Calculated properties

At the rev-vdW-DF2//r2SCAN+rVV10 level, the reaction O-H* + Si3H8 → O-SiH(SiH3)2* + H2 on amorphous Al$_2$O$_3$ with 7.2 OH per 100 Å² of surface (1.11 nm² supercell) (remark: r2SCAN+rVV10 missed its lab check on barriers; a higher saddle may lie on the way; an unconfirmed saddle; includes a surface proton's move; one patch of a glass that a learned potential made; other bonds change too; the slab has a lower form) shows an activation barrier (from the adsorbed state) of 1.16 eV. At the r2SCAN+rVV10 level, the reaction C4H9S* + H2 → BuSH + H* at a full inhibitor layer of butanethiol (bound by BuSH → C4H9S* + H*; 5.1 per nm²) on clean TiSi$_2$(001) with the C54 structure (1.57 nm² supercell) (remark: this method missed its lab check on layers' densities and losses; a higher saddle may lie on the way; the slab has a lower form) shows an activation barrier (from the adsorbed state) of 0.79 eV and a transition-state energy (relative to the separated reactants) of 0.76 eV. According to optB88-vdW//r2SCAN+rVV10, the reaction CCTBA → Co2(CO)6* + C6H10* (CCTBA = dicobalt hexacarbonyl tert-butylacetylene) at a full inhibitor layer of butanethiol (bound by BuSH → C4H9S* + ½ H2; 5.6 per nm²), less one molecule per cell, on TiN(100) (clean surface) (1.78 nm² supercell) (remark: not checked against measurements; a surface atom is drawn up, over an unknown barrier; from a constrained structure, not a true saddle; its electronic state is in doubt; the inhibitors move aside, over an unknown barrier; the reference layer relaxed to a lower form) has an activation barrier (from the adsorbed state) of 6.70 eV. According to optB88-vdW//r2SCAN+rVV10, the reaction [C6H5N]H* + Ru(EtCp)2 → [C6H5N]Ru(EtCp)* + EtCpH (Ru(EtCp)2 = bis(ethylcyclopentadienyl)ruthenium) at a full inhibitor layer of aniline (bound by aniline → C6H6N* + H*; 1.7 per nm²) on bare noncrystalline HfO$_2$ (1.19 nm² supercell) (remark: not checked against measurements; crowded by its periodic images; one patch of a glass that a learned potential made) has an activation barrier (from the adsorbed state) of 3.22 eV. At the rev-vdW-DF2//r2SCAN+rVV10 level, the reaction CoCp2 → Co(C5H5)* + C5H5* (CoCp2 = bis(cyclopentadienyl)cobalt) at a full inhibitor layer of butanethiol (bound by BuSH → C4H9S* + ½ H2; 6.1 per nm²), less one molecule per cell, on bare Co(0001) (1.47 nm² cell) (remark: not checked against measurements; a surface atom is drawn up, over an unknown barrier; from a constrained structure, not a true saddle; its electronic state is in doubt; the inhibitors move aside, over an unknown barrier) shows an activation barrier (from the adsorbed state) of 4.58 eV. At the r2SCAN+rVV10 level, the reaction Si-H* + MoO2(acac)2 → Si-(MoO2(acac)2·H)* (MoO2(acac)2 = bis(acetylacetonato)dioxomolybdenum) on H/Si(100)-(2×1) at one H per dimer atom (2.36 nm² supercell) (remark: this method missed its lab check on barriers; a spin crossing wasn't calculated; the path was followed in a higher electronic state) shows an activation barrier (from the adsorbed state) of 1.03 eV and a transition-state energy (relative to the separated reactants) of 0.24 eV. At the rev-vdW-DF2//r2SCAN+rVV10 level, the reaction BuPO3H2* → BuPO3H2 at a full inhibitor layer of butylphosphonic acid (bound by BuPO3H2 + OH* → PC4H10O3* + H2O; 3.4 per nm²) on amorphous MoO$_3$ with 4.1 OH/nm² (model of the native oxide on Mo) (1.46 nm² supercell) (remark: r2SCAN+rVV10 missed its lab check on layers' densities and losses; from a constrained structure, not a true saddle; one patch of a glass that a learned potential made) shows an activation barrier of 1.23 eV. At the RPBE//r2SCAN+rVV10 level, the reaction Ru(chd)(CO)3 → Ru(CO)3* + chd* (Ru(chd)(CO)3 = tricarbonyl(1,3-cyclohexadiene)ruthenium) on disordered RuO$_2$ adlayer on Ru(0001) with surface OH coverage of 3.8 per nm² (model of native RuOx on Ru) (1.57 nm² supercell) (remark: r2SCAN+rVV10 missed its lab check on barriers; a lower, reacted state exists; its electronic state is in doubt; one patch of a glass that a learned potential made; the saddle may be that of another motion) shows an activation barrier (from the adsorbed state) of 2.68 eV. According to HSE06-D3(BJ)//r2SCAN+rVV10, the reaction OMe* + RuO4 → RuO4(OMe)* (bound by one of its O in the place of that OMe) on alpha-cristobalite SiO$_2$(101) with 4.9 surface OCH$_3$ sites/nm² (1.63 nm² supercell) (remark: r2SCAN+rVV10 missed its lab check on barriers) has an activation barrier (from the adsorbed state) of 1.46 eV and a transition-state energy (relative to the separated reactants) of 0.97 eV. According to optB88-vdW//r2SCAN+rVV10, the reaction C4H4N* + H2O → pyrrole + OH* at a full inhibitor layer of pyrrole (bound by pyrrole → C4H4N* + ½ H2; 4.7 per nm²) on clean W(110) (1.48 nm² supercell) (remark: r2SCAN+rVV10 missed its lab check on layers' densities and losses) has an activation barrier (from the adsorbed state) of 0.83 eV, a transition-state energy (relative to the separated reactants) of 0.36 eV, a reaction energy (from the separated reactants to the adsorbed products) of -1.06 eV, a reaction energy (from the separated reactants to the separated products) of -0.04 eV and a desorption energy of the gaseous product of 1.01 eV. According to rev-vdW-DF2//r2SCAN+rVV10, the reaction Co(C5H5)* + H2 → CoH* + CpH on amorphous Si3N4 with 4.3 NH2 and 4.3 NH per nm², carrying the product of N-H* + CoCp2 → N-Co(C5H5)* + CpH (1.16 nm² supercell) (remark: not checked against measurements; a bond of the adsorbed molecule is much longer than in the gas; includes a rearrangement of the surface; its edge-sharing tetrahedra may be unusually reactive; one patch of a glass that a learned potential made; the precursor's own reaction is doubtful; the reference surface relaxed to a lower form; the slab has a lower form) has an activation barrier (from the adsorbed state) of 0.65 eV. According to rev-vdW-DF2//r2SCAN+rVV10, the reaction Si-H* + HfCp(NMe2)3 → Si-Hf(C5H5)(NMe2)2* + HNMe2 (HfCp(NMe2)3 = (cyclopentadienyl)tris(dimethylamido)hafnium) on 4H-SiC(0001), with one H on each top Si atom (0.98 nm² cell) (remark: r2SCAN+rVV10 missed its lab check on barriers; from a constrained structure, not a true saddle; on the hexagonally stacked one of this polytype's two terraces) has an activation barrier (from the adsorbed state) of 1.74 eV and a transition-state energy (relative to the separated reactants) of 1.16 eV.